mTASK predicts that the MgO4S(110) surface in I4_1/amd (d_slab = 4.7 Å) has an IP of 8.3 eV.
HSEsol gives the AgBS2(001) surface in C2/c (d_slab = 11.6 Å) an IP of 6.6 eV.
rev-vdW-DF2 gives a 2D sheet of γ-Cl2Pd in P2_1/c (4-layer) an IP of 6.4 eV.
r²SCAN predicts that the Br6SnZr(11-20) surface in R-3 (d_slab = 13.6 Å) (remark: doubtful: the cells may differ in a second way, such as a distortion that only some of them made, so their differences needn't come from the stated change) has an IP of 7.1 eV.
rVV10 gives a 2D sheet of Ag2I6Te in P-31m (4-layer) an IP of 5.8 eV.
GGA-PBEsol predicts that the (11-20) surface of MgZnS2 in P3m1 (5.8 Å film) has an IP of 6.2 eV.
r²SCAN gives the FePSe(001) surface in P2_1/c (d_slab = 10.6 Å) an IP of 5.3 eV.
WC predicts that the CoPTe(001) surface in P2_13 (d_slab = 5.8 Å) has an IP of 4.7 eV.
HSE predicts that the As4Ga4InP(100) surface in Imm2 (d_slab = 8.1 Å) has an IP of 5.3 eV.
LDA predicts that the ordered Hg0.4Zn0.6Te(100) surface in I-4m2 (d_slab = 8.8 Å) has an IP of 5.1 eV.
r²SCAN predicts that the InSe2Y(11-20) surface in R3m (d_slab = 6.1 Å) has an IP of 4.5 eV.
WC gives S substituting for Se in a sheet of Mg2SeI2 (1 in 7) an IP of 6.1 eV.
r²SCAN gives the CrMnO8Sb2(010) surface in Cmmm (d_slab = 9.9 Å) (remark: not the ground state) an IP of 6.4 eV.
AM05 gives the orthorhombic In2O12W3(100) surface (d_slab = 13.5 Å) an IP of 7.9 eV.
r²SCAN gives the ordered HgS0.5Se0.5(110) surface in I-42d (d_slab = 6.4 Å) an IP of 5.6 eV.
GGA-PBEsol predicts that the KNaRbSb(110) surface in F-43m (d_slab = 11.5 Å) has an IP of 2.7 eV.
r²SCAN predicts that the (001) surface of SrPo in Fm-3m (6.8 Å film) has an IP of 4.8 eV.
mBEEF predicts that the Fr2RbSb(0001) surface in P6_3/mmc (d_slab = 12.0 Å) has an IP of 2.0 eV.
GGA-PBEsol predicts that the Ba3IrO6(010) surface in C2/m (d_slab = 6.0 Å) (remark: not the ground state) has an IP of 3.3 eV.
rev-vdW-DF2 gives a 2D sheet of ordered GaTe0.5Se0.5 in P3m1 (2-layer) (remark: doubtful) an IP of 5.0 eV.
MVS predicts that a (001) thin film of BaCaSn (roughly 10 angstroms thick) has an IP of 2.5 eV.
LDA gives a sheet of BSe in R-3m (2 layers) an IP of 5.4 eV.
LDA gives a 2D sheet of AsClTe in P3m1 (2-layer) (remark: doubtful) an IP of 4.1 eV.
r²SCAN gives a 2D sheet of Hf4S4SeTe3 an IP of 5.3 eV.